cesium hexafluorostannate (Cs2SnF6) (P-3m1)
functional: r2SCAN+rVV10
crystallographic density D_x: 4.96 g/cc
signed distance to the hull of all other phases (positive above): -73 meV per atom
cohesive energy per atom: 4.22 eV per atom

LiHg3 (P63/mmc)
functional: PBEsol
intrinsic (phonon-limited) resistivity along the easy transport direction at room temperature: 14.16 μΩ cm
ratio of the largest to the smallest principal resistivity: 1.29
phonon-limited electrical resistivity at 77 K from the Ziman formula: 3.84 μΩ cm
phonon-limited (1/ρ)(dρ/dT) at room temperature: 0.34 % per K
electron mean free time in the Drude model at room temperature: 6.1 fs
plasma frequency (PBEsol): 6.95 eV

NiAs-type beryllium selenide
functional: HSE06
V/N: 15 Å^3/atom

ZrBeSi (P63/mmc)
functional: r2SCAN
V/N: 15 Å^3/atom